Computed values

With WC, we obtain for AlPS2Se2 (space group C2) an electron band mass of 0.59 mₑ.
Calculations on HfIr2Mg (space group Fm-3m) with SOGGA11 yield an average volume per atom of 16.3 Å³ per atom.
With HSE06+D3, we obtain for gold monosulfide (space group C2/m) (biaxially strained by -1.5% in the (100) plane) a longest Au bond length in the first coordination shell of 2.346 Å and a perpendicular strain ε_⊥ along the (100) normal of 1.964 %.
With r²SCAN, we obtain for Ru7Ir (space group Cmm2) a DOS near E_F (about ±0.2 eV) of 0.753 states/eV per atom.